Formula  Case  Theory  Shortest distance from the molecule's C to the surface's Ru [Å]  Height of the precursor's Ru above the undisturbed layer's top heavy atom [Å]  Net Bader charge of the adsorbed molecule [e]
bare Ru(0001)  tricarbonyl(trimethylenemethane)ruthenium adsorbed on a full inhibitor layer of trimethoxy(propyl)silane (bound by Si(nPr)(OMe)3 → SiC6H15O3* + ½ H2; 1.9 per nm²), less one molecule per cell,, 1.57 nm² cell  r2SCAN+rVV10  2.32  -1.1  -0.32